First-principles data

compound  symmetry  expt.  functional  remark  energy of formation [eV/atom]
ScGa2AlN4  P4mm  -  MACE-MPA-0 (machine-learned potential)  -  -0.75
La2Pd2ZnSn  Pc  -  r²SCAN  -  -0.78
manganese orthotellurate  R3  -  GGA-PBE  doubtful: it includes the strain energy of another functional's geometry  -1.22
Na2ZnS2  P21/c  -  WC  doubtful: it includes the strain energy of another functional's geometry  -0.99
Cs2AgLaCl6  Fm-3m  -  r2SCAN+rVV10  doubtful: it includes the strain energy of another functional's geometry  -2.20
LiScTaS4  P2/m  -  GGA-PBEsol  -  -1.43
Mn6FePd  Pm-3  -  PET-OMat-S (machine-learned potential)  not the ground state  0.12
cesium lead bromide  I4/mcm  -  PET-OMAD-S (machine-learned potential)  -  -1.41
Fe7Co  Cmmm  -  GGA-PBEsol  -  0.00
MoSi2-type AlAu2  I4/mmm  AlAu2 (phase not stated): formation enthalpy = -25 kcal/mol (298 K)  GGA-PBEsol  -  -0.35
Y5Si3C  P63/mcm  -  r²SCAN  -  -0.75
LaCoAl4  Pmma  -  GGA-PBE  -  -0.50
LiLaSn2O6  P4/mmm  -  TPSS  doubtful: it includes the strain energy of another functional's geometry  -2.16
Fe2CTe  Pmc21  -  GGA-PBEsol  doubtful  0.40
Ti3NbCo8  R3m  -  GGA-PBEsol  -  -0.31
CuSn2ZnO4  P4mm  -  LDA  doubtful: it includes the strain energy of another functional's geometry  -1.26